DFT results

formula & case & functional & remark & energy of molecular adsorption, with negative values meaning bound [eV] \\
\hline
bare Cu(111) & tricarbonyl(trimethylenemethane)ruthenium adsorbed on a full inhibitor layer of thiophene (bound by thiophene → C4H3S* + ½ H2; 4.7 per nm²), less one molecule per cell,, 1.48 nm² cell & rev-vdW-DF2//r2SCAN+rVV10 & not checked against measurements; the inhibitors move aside, over an unknown barrier & -0.56 \\
bare W(110) surface & MoF6 adsorbed on a full inhibitor layer of butanethiol (bound by BuSH → C4H9S* + ½ H2; 6.1 per nm²), 1.48 nm² cell & optB88-vdW//r2SCAN+rVV10 & not checked against measurements; the adsorbed precursor is ionized, so this holds only at about one per cell & -1.56 \\
bare Ru(0001) surface & bis(diethylamino)silane adsorbed on a full inhibitor layer of butanethiol (bound by BuSH → C4H9S* + ½ H2; 5.7 per nm²), 1.57 nm² cell & optB88-vdW//r2SCAN+rVV10 & not checked against measurements & -0.81 \\
amorphous HfO2 with 6.7 OH per 100 Å² of surface & HfCl4 adsorbed on a full inhibitor layer of pivalic acid (bound by tBuCOOH + OH* → C5H9O2* + H2O; 3.3 per nm²), less one molecule per cell,, 1.19 nm² cell & optB88-vdW//r2SCAN+rVV10 & not checked against measurements; includes a rearrangement of the surface; one patch of a glass that a learned potential made & -1.95 \\
clean TiN(100) surface & tricarbonyl(trimethylenemethane)ruthenium adsorbed on a full inhibitor layer of 1,2-ethanedithiol (bound by ethanedithiol → C2H5S2* + ½ H2; 3.4 per nm²), less one molecule per cell,, 1.78 nm² cell & rev-vdW-DF2//r2SCAN+rVV10 & not checked against measurements; the reference layer relaxed to a lower form & -0.72 \\
amorphous MoO3 with 4.1 OH per nm² (a model of molybdenum's native oxide), carrying the product of Mo(MeCp)(CO)2(NO) → Mo(MeCp)(CO)(NO)* + CO & H2 adsorbed, 1.46 nm² cell & r2SCAN+rVV10 & not checked against measurements; one patch of a glass that a learned potential made; the precursor's own reaction is doubtful & -0.10 \\
bare Pt(111) surface & H2O adsorbed on a full inhibitor layer of pyridine (bound by pyridine → C5H4N* + ½ H2; 4.2 per nm²), 1.67 nm² cell & r2SCAN+rVV10 & this method missed its lab check on layers' densities and losses & -0.32 \\
Si(100)-(2×1) with Cl-Si-Si-Cl surface dimers (one Cl per dimer atom) & tetrakis(ethylmethylamido)hafnium adsorbed, 1.18 nm² cell & r2SCAN+rVV10 & not checked against measurements; an electron probably moves on adsorption; crowded by its periodic images & -0.76 \\
amorphous Si3N4 with surface densities of 4.3 NH2 and 4.3 NH per nm² & tetrakis(dimethylamido)hafnium adsorbed on a full inhibitor layer of benzoic acid (bound by PhCOOH + NH2* → C7H5O2* + NH3; 4.3 per nm²), less one molecule per cell,, 1.16 nm² cell & HSE06-D3(BJ)//r2SCAN+rVV10 & not checked against measurements; one patch of a glass that a learned potential made; the slab has a lower form & -0.83 \\
clean (001) surface of C54-TiSi2 & H2O adsorbed on a full inhibitor layer of 3-hexyne (bound by hexyne → C6H9* + H*; 2.6 per nm²), 1.57 nm² cell & r2SCAN+rVV10 & this method missed its lab check on layers' densities and losses; the slab has a lower form & -0.36 \\
hydroxylated monoclinic ZrO2(-111), with 4.5 bridging OH per nm², carrying the product of O-H* + Ru(cymene)(chd) → O-Ru(cymene)(chd·H)* & H2 adsorbed, 1.33 nm² cell & ωB97M-V//r2SCAN+rVV10 & not checked against measurements & -0.15 \\
amorphous SiO2 with 4.1 OH per 100 Å² of surface & HfCl4 adsorbed on a full inhibitor layer of phenol (bound by phenol + OH* → C6H5O* + H2O; 4.1 per nm²), 1.45 nm² cell & r2SCAN+rVV10 & not checked against measurements; one patch of a glass that a learned potential made; the slab has a lower form & -0.55 \\
hydroxylated rutile SnO2(110), with 4.7 terminal OH and 4.7 bridging OH per nm² & MoCl5 adsorbed on a full inhibitor layer of (dimethylamino)trimethylsilane (bound by SiMe3(NMe2) + H* → SiC3H9* + C2H7N; 2.3 per nm²), less one molecule per cell,, 1.29 nm² cell & optB88-vdW//r2SCAN+rVV10 & not checked against measurements; sensitive to the slab's thickness & -1.45 \\
amorphous Al2O3 with 7.2 OH per 100 Å² of surface & WF6 adsorbed on a full inhibitor layer of (dimethylamino)trimethylsilane (bound by SiMe3(NMe2) + H* → SiC3H9* + C2H7N; 2.7 per nm²), 1.11 nm² cell & HSE06-D3(BJ)//r2SCAN+rVV10 & not checked against measurements; one patch of a glass that a learned potential made; the slab has a lower form & -0.46 \\
(2×1)-O/Mo(110) with 1/2 ML of O at 3-fold sites & bis(ethylcyclopentadienyl)ruthenium adsorbed on a full inhibitor layer of (dimethylamino)trimethylsilane (bound by SiMe3(NMe2) → SiC3H9* + C2H6N*; 1.1 per nm²), 1.82 nm² cell & optB88-vdW//r2SCAN+rVV10 & not checked against measurements & -1.09 \\
bare Co(0001) surface & bis(ethylcyclopentadienyl)ruthenium adsorbed on a full inhibitor layer of acetic acid (bound by AcOH → C2H3O2* + ½ H2; 6.8 per nm²), less one molecule per cell,, 1.47 nm² cell & r2SCAN+rVV10 & not checked against measurements & -0.52 \\